First-principles data

1. α-cristobalite SiO2(101) with 4.9 F per nm², O atom (bonded to C and Al, and to Si of the surface) of intact adsorbed AlMe2(OiPr), coverage 0.61 per nm²: r2SCAN+rVV10 length of the O–C bond 1.49 Å, length of the O–Al bond 1.87 Å, adsorbate–surface O–Si bond length 1.72 Å, height z (z = 0 at the top heavy atom of the adsorbate-free surface) 0.4 Å